First-principles data

| Crystal | Symmetry | Functional | Remark | Energy of mixing from Sr2InRh3O8 and Ba2InRh3O8 in the R3m structure [meV/atom] |
|---|---|---|---|---|
| BaSrInRh₃O₈ | R3m | MS2 | doubtful: it includes the strain energy of another functional's geometry | 9.084 |